Simulation summary

According to a mean-field microkinetic model on r2SCAN+rVV10//rev-vdW-DF2 (worse than guessing on published processes), thermal atomic layer deposition of Ru on Ru(101̄5) from Ru(dmbd)(CO)₃ and H₂O, with the metal precursor dosed first (doses: 10 Pa for 2 s then 100 Pa for 10 s, with 5 s purges, dmbd: 2,3-dimethylbutadiene) (remark: this model missed its lab check; every site acts as a step edge in the model; the model has no sink for the precursor's carbon, so any that stays limits growth) has a T_min of the ALD window (scan range 50–400 °C) of 225 °C.